Relaxed structures from a DFT study of interstitial Au at the perfect screw dislocation in Si (Fd-3m)

They can include metastable forms and reference structures, such as a clean host or a free molecule. Learned potentials proposed many of the starting structures, and made any amorphous part.

The defect in the dipole's cell (AuSi576, net moment 1 μB), relaxed in r2SCAN:
577
Lattice="20.3435 -18.8596 1.9249 19.8426 18.8596 -1.9245 0 0 15.3992" pbc="T T T"
Si 28.889 9.816 -0.957
Si 13.283 8.967 -0.695
Si 26.655 9.075 -0.731
Si 13.278 6.611 -0.629
Si 15.503 9.772 -0.557
Si 24.412 13.01 -0.576
Si 17.762 5.875 -0.463
Si 24.434 5.931 -0.533
Si 19.98 6.683 -0.453
Si 19.973 9.039 -0.496
Si 22.194 9.845 -0.537
Si 15.503 12.129 -0.525
Si 22.189 12.203 -0.486
Si 17.721 12.933 -0.448
Si 17.79 3.522 -0.322
Si 17.698 15.288 -0.316
Si 19.909 16.105 -0.293
Si 13.569 -0.454 0.047
Si 15.733 0.362 -0.03
Si 39.048 0.384 0.017
Si 19.847 18.457 -0.043
Si 5.597 0.442 0.081
Si 24.644 -3.502 0.389
Si 13.503 -2.812 0.358
Si 5.486 2.786 0.357
Si 34.51 3.462 0.385
Si 26.866 -2.693 0.528
Si 32.285 2.636 0.505
Si 11.318 -3.702 0.642
Si 7.717 3.509 0.606
Si 11.306 -6.021 0.717
Si 7.71 5.884 0.701
Si 29.137 -6.671 0.837
Si 30.016 6.664 0.843
Si 30.02 9.025 0.918
Si 9.054 -6.685 1.042
Si 9.925 6.654 1.046
Si 9.924 9.018 0.965
Si 31.356 -5.916 1.162
Si 27.754 3.644 1.221
Si 27.769 5.977 1.164
Si 12.158 9.766 1.184
Si 25.544 9.852 1.238
Si 31.336 -3.539 1.25
Si 12.203 2.677 1.347
Si 14.409 5.843 1.34
Si 25.544 12.216 1.299
Si 6.763 -2.664 1.377
Si 16.631 6.645 1.435
Si 23.32 6.709 1.403
Si 16.625 9.002 1.384
Si 23.316 9.066 1.371
Si 18.846 9.806 1.428
Si 14.379 12.915 1.385
Si 4.545 -3.487 1.498
Si 33.564 -2.808 1.527
Si 25.562 2.796 1.525
Si 14.424 3.485 1.489
Si 21.101 5.905 1.48
Si 18.839 12.161 1.47
Si 21.056 12.968 1.461
Si 10.285 -0.55 1.602
Au 29.879 -0.53 1.595
Si 18.914 2.735 1.636
Si 21.125 3.549 1.613
Si 21.029 15.322 1.601
Si 33.406 -0.468 1.836
Si 23.37 -0.379 1.919
Si 2.195 0.417 1.906
Si 12.404 0.354 1.881
Si 18.984 0.385 1.905
Si 25.548 0.447 1.854
Si 35.654 0.353 1.919
Si 16.778 -0.433 1.954
Si 6.678 -0.339 2.026
Si 19.153 -16.123 2.182
Si 21.366 -15.307 2.202
Si 21.283 -3.538 2.208
Si 16.831 -2.786 2.184
Si 21.346 -12.951 2.331
Si 19.089 -6.701 2.336
Si 21.308 -5.894 2.347
Si 14.619 -3.59 2.288
Si 23.497 -2.724 2.255
Si 35.64 2.699 2.264
Si 4.36 3.576 2.283
Si 16.876 -12.224 2.371
Si 23.565 -12.147 2.406
Si 16.873 -9.864 2.421
Si 23.566 -9.789 2.438
Si 19.095 -9.059 2.379
Si 14.63 -5.945 2.418
Si 14.65 -13.031 2.461
Si 25.79 -6.623 2.51
Si 10.154 -2.773 2.51
Si 12.412 -9.092 2.621
Si 25.786 -8.98 2.574
Si 12.415 -6.744 2.628
Si 28.038 -3.476 2.574
Si 31.158 3.471 2.56
Si 28.026 -5.85 2.703
Si 8.813 2.868 2.652
Si 31.149 5.839 2.695
Si 8.711 0.562 2.93
Si 28.893 9.825 2.898
Si 7.934 -5.867 3.034
Si 11.058 5.85 3.038
Si 32.506 -6.741 3.093
Si 28.904 2.886 3.091
Si 26.662 6.708 3.146
Si 26.663 9.068 3.136
Si 7.946 -3.498 3.153
Si 30.22 -2.651 3.173
Si 11.06 3.483 3.179
Si 13.283 6.633 3.223
Si 13.279 8.994 3.154
Si 24.437 5.932 3.325
Si 15.504 9.781 3.292
Si 22.19 9.839 3.309
Si 15.499 12.137 3.321
Si 24.407 13 3.262
Si 34.708 -3.59 3.442
Si 28.744 0.602 3.371
Si 17.755 5.868 3.383
Si 19.974 6.677 3.393
Si 19.969 9.034 3.351
Si 22.186 12.196 3.36
Si 17.717 12.94 3.401
Si 36.921 -2.785 3.547
Si 3.395 -2.718 3.479
Si 15.563 2.697 3.47
Si 17.778 3.512 3.522
Si 24.452 3.578 3.453
Si 17.696 15.296 3.533
Si 22.242 2.767 3.558
Si 19.906 16.108 3.559
Si 3.243 -0.377 3.818
Si 26.68 -0.377 3.811
Si 36.859 -0.432 3.784
Si 15.604 0.355 3.828
Si 22.297 0.416 3.824
Si 39.071 0.385 3.832
Si 19.834 18.458 3.822
Si 13.379 -0.46 3.929
Si 20.105 -0.404 3.852
Si 5.407 0.437 3.896
Si 32.472 0.369 3.924
Si 22.493 -16.093 4.099
Si 18.02 -15.35 4.137
Si 17.951 -3.571 4.124
Si 20.162 -2.756 4.102
Si 24.633 -3.5 4.247
Si 13.489 -2.805 4.206
Si 5.473 2.796 4.207
Si 18.001 -12.993 4.275
Si 24.688 -12.929 4.333
Si 20.223 -12.184 4.265
Si 20.218 -9.826 4.306
Si 22.44 -9.022 4.348
Si 15.754 -6.729 4.33
Si 22.434 -6.664 4.298
Si 17.972 -5.926 4.254
Si 34.518 3.492 4.254
Si 13.536 -12.246 4.434
Si 15.755 -9.086 4.362
Si 24.657 -5.86 4.395
Si 26.856 -2.701 4.383
Si 32.297 2.692 4.409
Si 26.911 -12.146 4.503
Si 13.536 -9.892 4.499
Si 26.914 -9.79 4.515
Si 11.257 -3.527 4.456
Si 30.396 -0.519 4.498
Si 7.658 3.686 4.491
Si 11.265 -5.902 4.553
Si 7.67 6.005 4.565
Si 29.152 -6.675 4.686
Si 30.017 6.648 4.69
Si 29.144 -9.036 4.76
Si 9.93 9.027 4.815
Si 30.018 9.013 4.763
Si 9.05 -6.67 4.9
Si 9.923 6.669 4.89
Si 31.398 -5.981 4.992
Si 27.794 5.903 5.039
Si 12.16 9.78 5.049
Si 31.418 -3.643 5.056
Si 27.794 3.533 5.138
Si 25.53 9.87 5.081
Si 25.53 12.225 5.149
Si 6.772 -2.696 5.197
Si 12.212 2.648 5.224
Si 14.407 5.83 5.186
Si 16.625 8.999 5.231
Si 23.311 9.068 5.22
Si 14.386 12.914 5.243
Si 4.55 -3.502 5.335
Si 14.431 3.468 5.341
Si 21.094 5.907 5.327
Si 16.629 6.64 5.284
Si 23.312 6.711 5.253
Si 18.847 9.806 5.275
Si 18.842 12.163 5.316
Si 21.062 12.973 5.308
Si 33.61 -2.796 5.378
Si 25.568 2.786 5.384
Si 21.039 15.329 5.447
Si 8.689 0.532 5.45
Si 18.904 2.736 5.48
Si 21.115 3.552 5.459
Si 6.57 -0.372 5.73
Si 33.68 -0.443 5.726
Si 18.97 0.384 5.726
Si 25.62 0.444 5.724
Si 16.779 -0.436 5.753
Si 23.416 -0.379 5.782
Si 2.197 0.416 5.8
Si 35.842 0.367 5.78
Si 12.298 0.323 5.874
Si 19.16 -16.125 6.023
Si 21.373 -15.315 6.045
Si 16.824 -2.786 6.024
Si 14.614 -3.596 6.132
Si 21.283 -3.535 6.062
Si 23.498 -2.722 6.115
Si 35.678 2.707 6.109
Si 4.357 3.573 6.137
Si 21.351 -12.959 6.178
Si 16.882 -12.212 6.225
Si 19.098 -9.052 6.231
Si 19.09 -6.696 6.19
Si 21.309 -5.89 6.199
Si 14.661 -13.013 6.325
Si 23.571 -12.156 6.255
Si 16.876 -9.855 6.274
Si 23.565 -9.8 6.287
Si 14.63 -5.95 6.258
Si 12.406 -9.091 6.443
Si 25.793 -9.019 6.419
Si 12.407 -6.734 6.43
Si 25.787 -6.658 6.357
Si 28.013 -3.517 6.419
Si 8.821 2.755 6.359
Si 31.124 3.479 6.442
Si 28.016 -5.879 6.547
Si 10.162 -2.883 6.502
Si 31.135 5.848 6.559
Si 28.889 9.816 6.741
Si 10.265 -0.578 6.779
Si 7.916 -5.863 6.891
Si 30.429 -0.612 6.91
Si 11.042 5.845 6.881
Si 32.507 -6.724 6.974
Si 7.915 -3.497 7.031
Si 30.269 -2.925 6.952
Si 11.029 3.478 7.001
Si 26.644 6.736 6.96
Si 13.284 8.965 6.996
Si 26.652 9.083 6.965
Si 28.914 2.751 7.067
Si 13.279 6.61 7.065
Si 15.504 9.77 7.141
Si 24.409 13.013 7.119
Si 17.76 5.876 7.234
Si 24.431 5.931 7.169
Si 19.977 6.685 7.244
Si 19.971 9.041 7.202
Si 22.192 9.847 7.16
Si 15.506 12.127 7.172
Si 22.187 12.206 7.212
Si 34.723 -3.592 7.297
Si 3.413 -2.718 7.321
Si 15.578 2.704 7.328
Si 24.441 3.576 7.301
Si 17.724 12.932 7.251
Si 36.932 -2.784 7.408
Si 22.23 2.768 7.403
Si 17.787 3.522 7.375
Si 17.707 15.286 7.385
Si 19.916 16.105 7.407
Si 32.462 0.327 7.64
Si 13.567 -0.454 7.744
Si 3.37 -0.375 7.676
Si 20.062 -0.405 7.691
Si 26.66 -0.383 7.726
Si 36.903 -0.435 7.68
Si 15.732 0.363 7.666
Si 22.261 0.416 7.652
Si 39.082 0.389 7.706
Si 19.857 18.456 7.658
Si 5.594 0.441 7.778
Si 20.15 -2.755 7.95
Si 22.488 -16.091 7.958
Si 18.044 -15.336 7.984
Si 17.939 -3.567 7.971
Si 28.766 0.548 8.035
Si 18.015 -12.983 8.122
Si 20.232 -12.179 8.111
Si 22.436 -6.666 8.146
Si 17.963 -5.923 8.104
Si 24.639 -3.51 8.095
Si 13.503 -2.812 8.056
Si 5.484 2.785 8.056
Si 34.531 3.477 8.092
Si 24.689 -12.931 8.192
Si 20.223 -9.824 8.154
Si 15.75 -9.083 8.214
Si 22.443 -9.021 8.196
Si 15.744 -6.726 8.182
Si 24.659 -5.868 8.239
Si 26.86 -2.707 8.242
Si 32.313 2.657 8.224
Si 13.525 -12.23 8.288
Si 13.522 -9.866 8.348
Si 11.318 -3.702 8.341
Si 7.716 3.506 8.305
Si 26.904 -12.133 8.402
Si 26.909 -9.783 8.394
Si 11.306 -6.021 8.415
Si 7.71 5.88 8.4
Si 29.15 -6.683 8.538
Si 30.012 6.675 8.544
Si 29.145 -9.044 8.615
Si 30.02 9.033 8.618
Si 9.053 -6.684 8.74
Si 9.925 6.646 8.747
Si 9.926 9.008 8.668
Si 31.381 -5.953 8.875
Si 27.748 3.687 8.931
Si 27.76 6.009 8.864
Si 12.167 9.739 8.887
Si 25.538 9.865 8.932
Si 31.39 -3.599 8.954
Si 12.202 2.678 9.046
Si 14.408 5.843 9.039
Si 25.541 12.225 8.996
Si 6.761 -2.664 9.076
Si 16.63 6.644 9.135
Si 23.315 6.714 9.101
Si 16.625 9.001 9.084
Si 23.314 9.071 9.069
Si 18.845 9.806 9.128
Si 14.387 12.9 9.09
Si 4.542 -3.484 9.196
Si 33.603 -2.813 9.227
Si 25.564 2.795 9.228
Si 14.423 3.486 9.187
Si 21.097 5.908 9.178
Si 18.838 12.161 9.172
Si 21.055 12.969 9.162
Si 10.284 -0.549 9.3
Si 18.907 2.736 9.335
Si 21.117 3.552 9.312
Si 21.028 15.322 9.305
Si 33.568 -0.465 9.535
Si 23.331 -0.382 9.622
Si 2.201 0.416 9.608
Si 12.404 0.354 9.58
Si 18.97 0.386 9.605
Si 25.498 0.435 9.555
Si 35.765 0.361 9.618
Si 16.769 -0.432 9.653
Si 6.673 -0.339 9.726
Si 19.164 -16.12 9.878
Si 21.373 -15.304 9.899
Si 21.275 -3.541 9.907
Si 16.828 -2.785 9.884
Si 21.35 -12.95 10.03
Si 19.088 -6.7 10.036
Si 21.306 -5.895 10.046
Si 14.617 -3.59 9.988
Si 23.486 -2.724 9.954
Si 35.671 2.705 9.961
Si 4.361 3.574 9.983
Si 16.884 -12.217 10.072
Si 23.567 -12.148 10.105
Si 16.876 -9.86 10.121
Si 23.566 -9.791 10.137
Si 19.097 -9.056 10.079
Si 14.63 -5.944 10.118
Si 14.662 -13.021 10.164
Si 25.79 -6.632 10.21
Si 10.154 -2.772 10.209
Si 12.412 -9.089 10.32
Si 25.785 -8.986 10.274
Si 12.415 -6.741 10.328
Si 28.038 -3.502 10.273
Si 31.158 3.495 10.254
Si 28.027 -5.87 10.397
Si 8.811 2.866 10.353
Si 31.153 5.858 10.394
Si 28.779 0.578 10.516
Si 8.708 0.56 10.629
Si 28.891 9.834 10.596
Si 7.933 -5.864 10.732
Si 11.058 5.846 10.741
Si 32.523 -6.777 10.802
Si 28.909 2.885 10.774
Si 26.647 6.742 10.835
Si 26.655 9.092 10.832
Si 7.946 -3.496 10.852
Si 30.269 -2.821 10.86
Si 11.059 3.48 10.881
Si 13.285 6.625 10.927
Si 13.282 8.983 10.862
Si 24.432 5.939 11.021
Si 15.505 9.775 10.995
Si 22.189 9.84 11.01
Si 15.501 12.131 11.029
Si 24.408 13.001 10.964
Si 34.722 -3.605 11.144
Si 24.445 3.584 11.145
Si 17.754 5.869 11.084
Si 19.973 6.678 11.094
Si 19.968 9.034 11.052
Si 22.186 12.197 11.061
Si 17.718 12.938 11.106
Si 3.394 -2.719 11.182
Si 15.561 2.698 11.171
Si 17.777 3.513 11.223
Si 17.693 15.293 11.243
Si 36.931 -2.79 11.251
Si 22.236 2.772 11.255
Si 19.904 16.107 11.265
Si 26.76 -0.336 11.435
Si 3.241 -0.379 11.524
Si 36.897 -0.438 11.501
Si 15.602 0.357 11.53
Si 22.271 0.422 11.522
Si 32.555 0.368 11.534
Si 39.096 0.384 11.545
Si 19.833 18.456 11.541
Si 30.452 -0.587 11.644
Si 13.378 -0.459 11.63
Si 20.087 -0.403 11.553
Si 5.405 0.436 11.599
Si 22.495 -16.094 11.8
Si 18.041 -15.341 11.837
Si 17.949 -3.57 11.824
Si 20.159 -2.754 11.802
Si 24.638 -3.487 11.937
Si 13.49 -2.803 11.907
Si 5.471 2.795 11.909
Si 34.534 3.492 11.945
Si 18.012 -12.985 11.975
Si 24.687 -12.932 12.033
Si 20.231 -12.178 11.965
Si 20.222 -9.821 12.006
Si 22.444 -9.017 12.047
Si 15.755 -6.725 12.03
Si 22.438 -6.658 11.996
Si 17.973 -5.924 11.954
Si 13.541 -12.237 12.133
Si 15.758 -9.082 12.062
Si 24.661 -5.851 12.091
Si 26.858 -2.666 12.055
Si 32.316 2.688 12.074
Si 26.91 -12.153 12.203
Si 13.539 -9.884 12.199
Si 26.91 -9.798 12.215
Si 11.258 -3.524 12.156
Si 7.656 3.684 12.192
Si 11.265 -5.898 12.252
Si 7.669 6.003 12.266
Si 29.146 -6.692 12.387
Si 30.018 6.664 12.382
Si 29.139 -9.049 12.461
Si 9.928 9.025 12.518
Si 30.019 9.024 12.461
Si 9.05 -6.664 12.599
Si 9.921 6.666 12.592
Si 31.402 -6.04 12.699
Si 27.786 5.935 12.71
Si 31.415 -3.724 12.757
Si 27.781 3.581 12.772
Si 12.159 9.768 12.758
Si 25.53 9.873 12.786
Si 6.772 -2.696 12.897
Si 12.212 2.647 12.925
Si 14.408 5.829 12.892
Si 16.626 8.997 12.935
Si 23.311 9.069 12.92
Si 25.53 12.226 12.853
Si 14.379 12.91 12.947
Si 4.551 -3.502 13.037
Si 14.432 3.467 13.045
Si 21.094 5.908 13.028
Si 16.63 6.639 12.987
Si 23.311 6.713 12.953
Si 18.848 9.805 12.977
Si 18.844 12.162 13.019
Si 21.063 12.972 13.01
Si 33.594 -2.826 13.067
Si 25.57 2.798 13.07
Si 21.039 15.328 13.15
Si 8.69 0.531 13.151
Si 18.905 2.737 13.182
Si 21.115 3.554 13.16
Si 33.658 -0.471 13.396
Si 6.571 -0.372 13.432
Si 18.97 0.385 13.433
Si 25.639 0.451 13.351
Si 16.779 -0.434 13.458
Si 23.428 -0.37 13.45
Si 2.196 0.414 13.511
Si 35.823 0.355 13.474
Si 12.299 0.323 13.576
Si 19.167 -16.125 13.726
Si 21.377 -15.314 13.748
Si 16.825 -2.784 13.725
Si 14.615 -3.593 13.833
Si 21.288 -3.53 13.759
Si 23.503 -2.713 13.807
Si 35.672 2.697 13.807
Si 4.356 3.573 13.839
Si 21.354 -12.958 13.879
Si 16.887 -12.209 13.923
Si 19.101 -9.049 13.931
Si 19.093 -6.693 13.889
Si 21.313 -5.886 13.898
Si 14.666 -13.01 14.021
Si 23.572 -12.155 13.956
Si 16.879 -9.852 13.973
Si 23.564 -9.799 13.986
Si 14.632 -5.947 13.958
Si 12.408 -9.084 14.141
Si 25.791 -9.018 14.117
Si 12.408 -6.728 14.129
Si 25.784 -6.657 14.053
Si 27.997 -3.509 14.092
Si 30.377 -0.609 14.094
Si 8.821 2.754 14.059
Si 31.15 3.5 14.108
Si 28.008 -5.874 14.239
Si 10.163 -2.883 14.203
Si 31.143 5.864 14.245
Si 10.265 -0.578 14.48
Si 7.917 -5.862 14.592
Si 30.243 -2.892 14.58
Si 11.041 5.846 14.582
Si 32.504 -6.738 14.689
Si 7.916 -3.497 14.731
Si 28.918 2.843 14.674
Si 11.028 3.478 14.702
Si 26.65 6.726 14.661
Si 34.698 -3.595 15.002
Si 3.414 -2.719 15.023
Si 15.58 2.704 15.03
Si 24.447 3.577 14.993
Si 36.91 -2.786 15.112
Si 22.236 2.768 15.1
Si 32.332 0.307 15.246
Si 28.735 0.577 15.183
Si 22.291 0.416 15.344
Si 3.373 -0.376 15.381
Si 20.084 -0.402 15.39
Si 26.64 -0.374 15.374
Si 36.853 -0.437 15.396
Si 20.157 -2.753 15.649
Si 22.488 -16.092 15.662
Si 18.039 -15.341 15.684
Si 17.945 -3.564 15.671
Si 18.012 -12.987 15.823
Si 20.23 -12.18 15.811
Si 22.438 -6.662 15.846
Si 17.967 -5.92 15.804
Si 24.689 -12.931 15.893
Si 20.223 -9.824 15.854
Si 15.754 -9.079 15.913
Si 22.444 -9.019 15.896
Si 15.747 -6.722 15.881
Si 24.661 -5.862 15.937
Si 13.53 -12.222 15.983
Si 13.526 -9.859 16.046
Si 26.904 -12.13 16.102
Si 26.907 -9.78 16.093
Si 29.141 -9.035 16.313
